{"formula": "ZnGaAsS", "sg": "R3m, No. 160", "xc": "HSE", "magnetic moment per atom [Bohr magnetons per atom]": 0.0}